First-principles data

According to G0W0 from r2SCAN, cesium tetrabromoaluminate (Pnma, No. 62) has a calculated E_g^G₀W₀ of 7.36 eV. According to G0W0 from r2SCAN, intermetallic K₂AuBi (Cmcm, No. 63) has a calculated E_g^G₀W₀ of 1.79 eV. At the G0W0 from r2SCAN level, magnesium orthogermanate (Fd3̄m, No. 227) (atoms: as cut) shows a calculated E_g^G₀W₀ of 6.56 eV. When Mg2GeO4 (spinel, Fd-3m) is measured, the optical gap is 5.1 eV (film, spectroscopic ellipsometry). At the G0W0 from r2SCAN level, barium metasilicate (P2₁2₁2₁, No. 19) shows a calculated E_g^G₀W₀ of 7.58 eV.